Simulation summary

Calculations on F at an interstitial site (F_i) in Co9Si4B2 (space group I-42m) with r2SCAN meta-GGA yield a ΔV on adding one F atom of 7.1 Å³ and a difference in total cell magnetic moment (with minus without one interstitial F atom) of 1.87 Bohr magnetons.

Calculations on interstitial F in Fe2Pd (space group Fd-3m) with r2SCAN meta-GGA yield a ΔV on adding one F atom of 15.7 Å³ and a difference in total cell magnetic moment (with minus without one interstitial F atom) of 1.04 Bohr magnetons.

With r2SCAN meta-GGA, we obtain for interstitial F in Ni31Si12 (space group P321) a ΔV on adding one F atom of 15.3 Å³ and a difference in total cell magnetic moment (with minus without one interstitial F atom) of 0.00 Bohr magnetons.

With r2SCAN meta-GGA, we obtain for F at an interstitial site (F_i) in Mg2InSbN4 (space group Pmn21) a ΔV on adding one F atom of 8.0 Å³ and a difference in total cell magnetic moment (with minus without one interstitial F atom) of 0.00 Bohr magnetons.